Within BEEF-vdW, a (100)-cut slab of La-Pd-Ga-Al compound LaPdGaAl<sub>2</sub> (~9 Å slab cut parallel to {100} of the tetragonal parent structure, with Tl occupying the outermost Al sites) is found to have a calculated band gap of 0.0 eV.

The (110) facet of Rh-Co-Al compound Rh<sub>5</sub>CoAl<sub>4</sub> (P4/mmm, No. 123) (thickness t = 8.3 Å) was studied in vdW-DF, where its work function equals 4.6 eV.

The (11-20) facet of sodium samarium telluride NaSmTe<sub>2</sub> (R-3m, No. 166) (thickness t = 4.5 Å) was studied in PBEsol+SOC, where its work function equals 4.8 eV.

Within LDA, ZrTeS<sub>4</sub> (P2/m, No. 10) (remark: doubtful) is found to have a hole mass (harmonic mean over directions) of 0.245 m_e.

The (11-20) facet of Ru-Ir-Co compound Ru<sub>2</sub>IrCo<sub>4</sub> (R3m, No. 160) (thickness t = 6.5 Å) was studied in r²SCAN, where its density of states within about 0.2 eV of the Fermi level equals 1.062 states/eV per atom, its spin polarisation near the Fermi level equals -27.38 % and its largest spin moment on one atom equals 2.137 μB.

Within PBEsol, a (110)-cut slab of Ta-Rh compound Ta<sub>8</sub>Rh (thickness ~14 Å, Mo replacing the outermost Ta atoms) is found to have a density of states within about 0.2 eV of the Fermi level of 1.083 states/eV per atom.

Within r²SCAN, the neutral V<sub>Y</sub> defect in Y-Pt-In compound Y<sub>2</sub>Pt<sub>2</sub>In<sub>3</sub> (C2/m, No. 12) (28 atoms per supercell, pure elements as reference) is found to have a formation energy of 3.1 eV.

Within r²SCAN, the Ti-Fe-Al-Ga compound Ti<sub>2</sub>Fe<sub>4</sub>AlGa (Pmma, No. 51) (remark: doubtful: the cells may be in different spin or electronic states, so their differences needn't come from the stated change) is found to have a lattice constant a of 4.208 Å, a lattice constant b of 5.677 Å and a lattice constant c of 8.416 Å.

In the lab, undoped Ca2SnO4 (Pbam) shows a band gap of 5.05 eV. Within HSE06, the W<sub>Sn</sub> defect in calcium orthostannate (Ca<sub>2</sub>SnO<sub>4</sub>) (Pbam, No. 55) (1 of 4 replaced) (remark: doubtful: the moment doesn't fit the electron count, so bands are partly filled on this k-mesh) is found to have a calculated widest gap near the Fermi level of 2.643 eV, a calculated gap between filled and empty levels of 0.000 eV, a net spin moment of the cell of 1 μB and a largest spin moment on one atom of 0.927 μB.

The O<sub>H</sub> defect (site 1 of 2) in cesium magnesium hydride CsMgH<sub>3</sub> (R-3m, No. 166) (doped with 11.1% oxygen) was studied in HSE06, where its calculated widest gap near the Fermi level equals 3.474 eV, its calculated gap between filled and empty levels equals 0.000 eV, its net spin moment of the cell equals 1 μB and its largest spin moment on one atom equals 0.460 μB.

Cs2AsPS6 (Imm2) was studied in r²SCAN, where its volume equals 32 Å³ per atom.

The (001) facet of cesium borohydride (CsBH<sub>4</sub>) (F-43m, No. 216) (thickness t = 3.6 Å) was studied in PET-OMAD-S (machine-learned potential), where its surface energy equals 0.1 J/m².

Within r2SCAN+rVV10, the scandium manganese sulfide ScMnS<sub>2</sub> (P4/mmm, No. 123) is found to have a volume of 17 Å³ per atom.

Within r²SCAN, the CdMgSSe(010) surface (Cm, No. 8) (thickness t = 8.3 Å) is found to have a calculated band gap of 2.8 eV.

Cu substituting for Ge in L12 Mn3Ge (Pm-3m) (1 in 8) was studied in PBEsol, where its density of states within about 0.4 eV of the Fermi level equals 1.213 states/eV per atom, its spin polarisation near the Fermi level equals 46.08 %, its net spin moment of the cell equals 37.05 μB and its largest spin moment on one atom equals 1.721 μB.

The (110) facet of Sc-Ir-Bi compound ScIrBi (F-43m, No. 216) (thickness t = 9.0 Å) was studied in vdW-DF3-opt1, where its work function equals 4.1 eV.

The neutral Cu<sub>Hf</sub> defect (14-fold site) in Hf-Cu-Zn compound Hf<sub>4</sub>CuZn<sub>3</sub> (P4/mmm, No. 123) (32 atoms per supercell, pure elements as reference) was studied in rev-vdW-DF2 (remark: doubtful: it includes the strain energy of another functional's geometry), where its formation energy equals 0.5 eV.

Within r2SCAN+D3(BJ), the Nb<sub>Hf</sub> defect (12-fold site) in Hf<sub>6</sub>GeAs<sub>2</sub> (P31m, No. 157) (1 of 18 replaced) is found to have a substitution energy of 0.5 eV.

the Y-Co-In-Ga compound Y<sub>4</sub>Co<sub>4</sub>InGa (P4/m, No. 83) was studied in PBEsol+DMFT, where its largest lasting moment of a d shell in the paramagnet equals 0.297 μB, its largest instantaneous moment of a d shell equals 1.445 μB and its mass enhancement of the quasiparticles equals 1.472.

Within r²SCAN, the Cl<sub>O</sub> defect in silver lead oxide Ag<sub>5</sub>Pb<sub>2</sub>O<sub>6</sub> (P-31m, No. 162) (1 of 12 replaced) is found to have a lattice constant a of 6.119 Å, a lattice constant c of 6.532 Å, a mean distance from the doped site to its 4 nearest neighbours of 2.764 Å and a change in volume per atom of 6.184 %.

Within r²SCAN, the Cl<sub>Te</sub> defect (site 1 of 3) in magnesium cadmium telluride MgCd<sub>5</sub>Te<sub>6</sub> (P-4m2, No. 115) (1 of 12 replaced) is found to have a substitution energy of 0.6 eV.

The (100) surface of CdNiF4 (Cmmm) (10.4 Å film) was studied in r2SCAN+rVV10 (remark: doubtful: it includes the strain energy of another functional's geometry), where its surface energy equals 0.8 J/m².

Within r²SCAN, the iron aluminum silicide Fe<sub>5</sub>Al<sub>4</sub>Si (P4/mmm, No. 123) (remark: doubtful: it relaxed to a cell whose proportions differ from the given one's by over 8%) is found to have an elastic constant C13 of 53.56 GPa, an elastic constant C33 of 134.0 GPa, an elastic constant C44 of 138.0 GPa, a largest spin moment on one atom of 2.476 μB, a Poisson's ratio (Hill average) of 0.136 and a longitudinal speed of sound in a polycrystal of 6.313 km/s.

The (100) facet of nickel hafnium germanide Ni<sub>2</sub>HfGe<sub>2</sub> (P4/nmm, No. 129) (thickness t = 7.5 Å) was studied in LDA, where its work function equals 4.5 eV.

Within r²SCAN, the Cu<sub>Au</sub> defect (11-fold site) in Co-Au-In compound CoAu<sub>2</sub>In<sub>2</sub> (P3m1, No. 156) (1 of 12 replaced) is found to have a substitution energy of 0.4 eV.

Within PET-MAD-S 1.6 (machine-learned potential), the francium copper oxide FrCuO (Cmcm, No. 63) is found to have a shear modulus (Hill average) of 9.51 GPa, a Young's modulus (Hill average) of 24.71 GPa, a Poisson's ratio (Hill average) of 0.298, a longitudinal speed of sound in a polycrystal of 2.342 km/s, a transverse speed of sound in a polycrystal of 1.255 km/s and an elastic Debye temperature of 137.9 K.

Within HSE06, Cd substituting for B (4-fold site) in MgB4 (Pnma) (1 in 32) is found to have a calculated gap between filled and empty levels of 0.000 eV.

A (100)-cut slab of tantalum ruthenium germanide TaRu<sub>2</sub>Ge (roughly 8 angstroms thick, using the ordered phase's crystallographic axes, outermost ruthenium atoms replaced by osmium) was studied in PBEsol, where its calculated band gap equals 0.0 eV.

The (010) facet of La-Pt-Cu compound La<sub>3</sub>PtCu (C2/m, No. 12) (thickness t = 6.1 Å) was studied in PBEsol, where its work function equals 2.9 eV.

Within LDA, the Bi<sub>Te</sub> defect in Sc<sub>2</sub>Se<sub>2</sub>Te (Immm, No. 71) (1 of 9 replaced) (remark: doubtful: it includes the strain energy of another functional's geometry) is found to have a substitution energy of 1.9 eV.

The (001) surface of Nb2Sn3 (Cmce) (7.1 Å film) was studied in PET-OMat-S (machine-learned potential), where its surface energy equals 1.3 J/m².

Within PBEsol, the platinum palladium phosphide PtPd<sub>3</sub>P (C2/m, No. 12) is found to have a density of states within about 0.4 eV of the Fermi level of 0.481 states/eV per atom.